compound	symmetry	theory	CIELAB lightness L*	color coordinate a*	yellowness (b*)	metric chroma C*<sub>ab</sub>
Hf1 Mg1	P-3m1	r2SCAN meta-GGA	84	0.00	4	4
Co6 Ga1 V1	P4/mmm	r2SCAN meta-GGA	84	-1	6	6
C1 Hf1 In1 Ti1	P-3m1	r2SCAN meta-GGA	77	-2	5	6
Co1 Os1 P2 Rb1	I-4m2	r2SCAN meta-GGA	72	-5	3	5
Au9 Bi2 La1	R-3m	r2SCAN meta-GGA	78	3	-1	3
Mo1 Rh6 V1	P-6m2	r2SCAN meta-GGA	88	-1	-2	2
CuAuTe2	C2/m	r²SCAN+rVV10	79	-2	12	12
Cu6 Mg2 P5	I4/mmm	r2SCAN meta-GGA	70	0.00	-6	6
Mg5 P1 Rh6	Immm	r2SCAN meta-GGA	78	0.00	4	4
Ag3 Ga4	P-1	r2SCAN meta-GGA	90	1	0.00	1
Ge4 Ir2 La3 Pt2	Immm	r2SCAN meta-GGA	70	3	0.00	3
Cu2 Pd5 Si1	Pbam	r2SCAN meta-GGA	81	1	4	5
Ga2 Sc3 Zn3	Cmcm	r2SCAN meta-GGA	76	3	7	7
P1 S3 Sc6 Se2	C2/m	r2SCAN meta-GGA	61	19	34	39
Al1 Au1 Ca1 Ga2	Imm2	r2SCAN meta-GGA	82	-2	2	2
Fe1 Zn1 Zr2	P4/mmm	r2SCAN meta-GGA	75	0.00	-2	2
TiRuGa	I4mm	r2SCAN meta-GGA	76	0.00	-2	2
Al6 Ga1 Zn5	P2/m	r2SCAN meta-GGA	92	-3	-4	5
ordered La<sub>3</sub>IrTe<sub>0.5</sub>Se<sub>1.5</sub>	C2/m	r²SCAN+rVV10	60	-3	-10	11
Sb1 Ta5	Cmmm	r2SCAN meta-GGA	79	1	6	7
Ag1 Mg3 Zn8	P3m1	r2SCAN meta-GGA	90	0.00	-1	1
Ni1 Se3 Te4 Y8	R-3m	r²SCAN+rVV10	55	11	-3	12
Ir4 Si4 Sr3	I-43m	r2SCAN meta-GGA	68	-2	7	8
MgIr2Al	P4/mmm	r2SCAN meta-GGA	73	-2	-1	3
Hg1 Pb2 Tl2	I4/mmm	r2SCAN meta-GGA	90	0.00	1	1
Ga3 Y2 Zn1	Imm2	r2SCAN meta-GGA	73	2	-2	3
MgPd7Sb2	I4/mmm	r2SCAN meta-GGA	82	1	4	4
B1 Cu1 Rh2	Cmcm	r2SCAN meta-GGA	80	-2	2	2
Ag1 Al8 Y2	P4/mmm	r2SCAN meta-GGA	81	-1	-5	5
TaNb5Ru2	I4/mmm	r2SCAN meta-GGA	87	-2	6	6
Bi2 In2 Sr1	Cmcm	r²SCAN+rVV10	84	0.00	-2	2
Co2 Nb1 V1	P4/mmm	r2SCAN meta-GGA	78	-1	-2	2